According to r2SCAN+rVV10, the (11-1) surface of CuIn2Al2F15 [P-1] (remark: a learned potential puts a cut that couldn't be used 0.09 J/m² lower) has a semilocal ionization energy of 10.52 eV and an EA (semi-local DFT) of 8.74 eV.
At the r²SCAN level, Ta$_{3}$BeB$_{5}$ [R32] shows a volume of 9.3 Å³/atom.
According to r²SCAN, the (20-23) surface of LaCuSi [P63/mmc] has a surface formation energy of 1.21 J m-2.
At the r²SCAN level, VW$_{4}$O$_{12}$ [Immm] shows a volume of 12.3 Å³/atom.
At the r2SCANh level, SrHfN2 [P4/nmm] shows a ΔE$_{f}$ of -1.62 eV/atom.
According to r²SCAN, Ta2WO3 [P4/mmm] has a crystal density of 13.49 g cm⁻³, a cohesive energy of the solid of 7.23 eV/atom and a density of states at the Fermi level of 0.477 per eV per atom.
At the HSE06 level, Zn4SeS3 [P3m1] shows a calculated direct band gap of 2.84 eV and a calculated band gap with SOC of 2.71 eV.
At the HSE06+D3 level, TlI [Cmcm] shows a ΔE$_{f}$ of -0.68 eV/atom. In experiments on it, the formation enthalpy is -123.8 kJ/mol, or -0.6416 eV/atom (298 K).
At the r2SCAN+rVV10 level, Bi$_{4}$MgS$_{7}$ [C2/m] shows a G of 26 GPa and a Young's modulus E of 66 GPa.
According to r²SCAN, Zn$_{15}$Hf$_{16}$RuO$_{48}$ (001) [P1] (remark: may be polar) has a surface formation energy of 1.58 J m-2.
According to r²SCAN, a neutral Li vacancy in Li4Ag9Te2 [P-3] (Li-rich) has a formation enthalpy of 0.97 eV.
At the r²SCAN level, CaLu$_{2}$O$_{4}$ (131) [Cmcm] shows a surface formation energy of 1.30 J m-2.